La2AgAu4Ga3 in P-4m2 was studied in r2SCAN, where its states at the Fermi level per eV per atom of its element (La 5d) equals 0.89, its states at the Fermi level per eV per atom of its element (La 4f) equals 0.097, its states at the Fermi level per eV per atom of its element (Ag 4d) equals 0.070, its states at the Fermi level per eV per atom of its element (Au 5d) equals 0.10, its states at the Fermi level per eV per atom of its element (Ga 4s) equals 0.041 and its states at the Fermi level per eV per atom of its element (Ga 4p) equals 0.61. Ga3NiCo2 in P-3m1, trigonal was studied in r2SCAN, where its states at the Fermi level per eV per atom of its element (Co 3d) equals 0.37, its states at the Fermi level per eV per atom of its element (Ni 3d) equals 0.27, its states at the Fermi level per eV per atom of its element (Ga 4s) equals 0.021 and its states at the Fermi level per eV per atom of its element (Ga 4p) equals 0.13. Ni20Zr3B6 in Fm-3m, cubic was studied in r2SCAN, where its states at the Fermi level per eV per atom of its element (Zr 4d) equals 0.69, its states at the Fermi level per eV per atom of its element (Ni 3d) equals 0.64 and its states at the Fermi level per eV per atom of its element (B 2p) equals 0.34. Zr2RhAl in Amm2 was studied in r2SCAN, where its states at the Fermi level per eV per atom of its element (Zr 4d) equals 0.89, its states at the Fermi level per eV per atom of its element (Rh 4d) equals 0.42 and its states at the Fermi level per eV per atom of its element (Al 3p) equals 0.33. Within r2SCAN, Ga2Au6Sr in C2/m, monoclinic is found to have a states at the Fermi level per eV per atom of its element (Sr 4d) of 0.26, a states at the Fermi level per eV per atom of its element (Au 5d) of 0.077, a states at the Fermi level per eV per atom of its element (Ga 4s) of 0.12 and a states at the Fermi level per eV per atom of its element (Ga 4p) of 0.38. Nb2PdTe6 in C2/m was studied in r²SCAN+rVV10, where its states at the Fermi level per eV per atom of its element (Pd 4d) equals 0.094, its states at the Fermi level per eV per atom of its element (Nb 4d) equals 0.49, its states at the Fermi level per eV per atom of its element (Te 5s) equals 0.005 and its states at the Fermi level per eV per atom of its element (Te 5p) equals 0.16. HfAlSi in Cmcm was studied in r2SCAN, where its states at the Fermi level per eV per atom of its element (Hf 5d) equals 0.76, its states at the Fermi level per eV per atom of its element (Al 3p) equals 0.16 and its states at the Fermi level per eV per atom of its element (Si 3p) equals 0.14. SiTe3 in Pnma, orthorhombic was studied in r²SCAN+rVV10, where its states at the Fermi level per eV per atom of its element (Si 3p) equals 0.005, its states at the Fermi level per eV per atom of its element (Te 5s) equals 0.002 and its states at the Fermi level per eV per atom of its element (Te 5p) equals 0.083. Pd5Nb in Cmmm, orthorhombic was studied in r2SCAN, where its states at the Fermi level per eV per atom of its element (Nb 4d) equals 1.14 and its states at the Fermi level per eV per atom of its element (Pd 4d) equals 0.29. Mo2WV6 in Fmmm, orthorhombic was studied in r2SCAN, where its states at the Fermi level per eV per atom of its element (V 3d) equals 1.12, its states at the Fermi level per eV per atom of its element (W 5d) equals 0.44 and its states at the Fermi level per eV per atom of its element (Mo 4d) equals 0.47. AlPdCaGe2 in I-4m2, tetragonal was studied in r2SCAN, where its states at the Fermi level per eV per atom of its element (Ca 3d) equals 0.18, its states at the Fermi level per eV per atom of its element (Pd 4d) equals 0.18, its states at the Fermi level per eV per atom of its element (Al 3p) equals 0.074, its states at the Fermi level per eV per atom of its element (Ge 4s) equals 0.027 and its states at the Fermi level per eV per atom of its element (Ge 4p) equals 0.23. Within r2SCAN, Al9PtCa in P6_3/mmc, hexagonal is found to have a states at the Fermi level per eV per atom of its element (Ca 3d) of 0.26, a states at the Fermi level per eV per atom of its element (Pt 5d) of 0.13 and a states at the Fermi level per eV per atom of its element (Al 3p) of 0.20.